Ca4LaZn5 in P4/mmm, No. 123 by r²SCAN -> per-atom electron population of the occupied La(5d) states 2.9, centre of gravity of the occupied La 5d states with respect to the Fermi energy -1.54 eV, per-atom electron population of the occupied La(4f) states 0.2, centre of gravity of the occupied La 4f states with respect to the Fermi energy -0.87 eV, per-atom electron population of the occupied Zn(3d) states 10, centre of gravity of the occupied Zn 3d states with respect to the Fermi energy -7.17 eV
Sc3Mg12Ag in P4/mmm by r²SCAN -> per-atom electron population of the occupied Sc(3d) states 2.3, centre of gravity of the occupied Sc 3d states with respect to the Fermi energy -0.87 eV, per-atom electron population of the occupied Ag(4d) states 9.9, centre of gravity of the occupied Ag 4d states with respect to the Fermi energy -5.27 eV
Mg7Zn2Al2 in C2/m, No. 12 by r²SCAN -> per-atom electron population of the occupied Zn(3d) states 10, centre of gravity of the occupied Zn 3d states with respect to the Fermi energy -7.79 eV, per-atom electron population of the occupied Al(3p) states 3.3, centre of gravity of the occupied Al 3p states with respect to the Fermi energy -3.11 eV
LaYAsSe in R3m, No. 160 by r²SCAN+rVV10 -> per-atom electron population of the occupied As(4p) states 3.8, centre of gravity of the occupied As 4p states with respect to the Fermi energy -2.93 eV, per-atom electron population of the occupied Se(4p) states 4.6, centre of gravity of the occupied Se 4p states with respect to the Fermi energy -4.56 eV
Na4Ni(P2O7)F2 in Imma by r²SCAN+U -> per-atom electron population of the occupied Ni(3d) states 8.2, VBM-referenced center of mass of the occupied Ni 3d partial DOS -1.92 eV, per-atom electron population of the occupied P(3p) states 1.1, VBM-referenced center of mass of the occupied P 3p partial DOS -5.20 eV, per-atom electron population of the occupied O(2p) states 5.1, VBM-referenced center of mass of the occupied O 2p partial DOS -2.93 eV
V6InSb in Pm-3, No. 200 by r²SCAN -> per-atom electron population of the occupied Sb(5s) states 1.5, centre of gravity of the occupied Sb 5s states with respect to the Fermi energy -11.08 eV, per-atom electron population of the occupied Sb(5p) states 3.8, centre of gravity of the occupied Sb 5p states with respect to the Fermi energy -4.55 eV
Ca5Rh2 in C2/m, No. 12 by r²SCAN -> per-atom electron population of the occupied Rh(4d) states 9.0, centre of gravity of the occupied Rh 4d states with respect to the Fermi energy -1.78 eV
Ga12Al6Ge in R-3, No. 148 by r²SCAN -> per-atom electron population of the occupied Ge(4s) states 1.4, centre of gravity of the occupied Ge 4s states with respect to the Fermi energy -8.09 eV, per-atom electron population of the occupied Ge(4p) states 2.5, centre of gravity of the occupied Ge 4p states with respect to the Fermi energy -3.62 eV
Cu3OF5 in P1 by r²SCAN -> per-atom electron population of the occupied Cu(3d) states 9.0, centre of gravity of the occupied Cu 3d states with respect to the Fermi energy -2.62 eV, per-atom electron population of the occupied O(2p) states 5.0, centre of gravity of the occupied O 2p states with respect to the Fermi energy -2.78 eV, per-atom electron population of the occupied F(2p) states 5.7, centre of gravity of the occupied F 2p states with respect to the Fermi energy -4.56 eV
CaFeSiO4·H2O in Cc by r²SCAN+U -> per-atom electron population of the occupied Fe(3d) states 6.2, VBM-referenced center of mass of the occupied Fe 3d partial DOS -3.34 eV, per-atom electron population of the occupied H(1s) states 0.4, VBM-referenced center of mass of the occupied H 1s partial DOS -8.64 eV, per-atom electron population of the occupied Si(3p) states 0.9, VBM-referenced center of mass of the occupied Si 3p partial DOS -5.41 eV
Cu2Au4Al in I4/mmm, No. 139 by r²SCAN -> per-atom electron population of the occupied Cu(3d) states 9.8, centre of gravity of the occupied Cu 3d states with respect to the Fermi energy -2.70 eV, per-atom electron population of the occupied Au(5d) states 9.7, centre of gravity of the occupied Au 5d states with respect to the Fermi energy -4.93 eV, per-atom electron population of the occupied Al(3p) states 2.7, centre of gravity of the occupied Al 3p states with respect to the Fermi energy -4.53 eV
Ca3Zn2Sn in Cmmm, No. 65 by r²SCAN -> per-atom electron population of the occupied Zn(3d) states 10, centre of gravity of the occupied Zn 3d states with respect to the Fermi energy -7.27 eV, per-atom electron population of the occupied Sn(5s) states 1.8, centre of gravity of the occupied Sn 5s states with respect to the Fermi energy -7.16 eV, per-atom electron population of the occupied Sn(5p) states 3.9, centre of gravity of the occupied Sn 5p states with respect to the Fermi energy -1.86 eV
orthorhombic LaYO3 in Pnma, No. 62 by r²SCAN -> per-atom electron population of the occupied La(5d) states 1.2, VBM-referenced center of mass of the occupied La 5d partial DOS -1.75 eV, per-atom electron population of the occupied La(4f) states 0.2, VBM-referenced center of mass of the occupied La 4f partial DOS -0.98 eV, per-atom electron population of the occupied Y(4d) states 1.2, VBM-referenced center of mass of the occupied Y 4d partial DOS -1.84 eV
LiMn4O8 in P212121, No. 19 by r²SCAN+U -> per-atom electron population of the occupied Mn(3d) states 4.8, VBM-referenced center of mass of the occupied Mn 3d partial DOS -4.61 eV, per-atom electron population of the occupied O(2p) states 4.9, VBM-referenced center of mass of the occupied O 2p partial DOS -3.87 eV
Y3Os8B6 in Fmmm, No. 69 by r²SCAN -> per-atom electron population of the occupied Y(4d) states 2.0, centre of gravity of the occupied Y 4d states with respect to the Fermi energy -2.75 eV, per-atom electron population of the occupied Os(5d) states 6.9, centre of gravity of the occupied Os 5d states with respect to the Fermi energy -3.10 eV, per-atom electron population of the occupied B(2p) states 2.5, centre of gravity of the occupied B 2p states with respect to the Fermi energy -4.25 eV
Zr3GeTe3 in I4132, No. 214 by r²SCAN+rVV10 -> per-atom electron population of the occupied Te(5s) states 1.7, centre of gravity of the occupied Te 5s states with respect to the Fermi energy -11.63 eV, per-atom electron population of the occupied Te(5p) states 4.4, centre of gravity of the occupied Te 5p states with respect to the Fermi energy -3.26 eV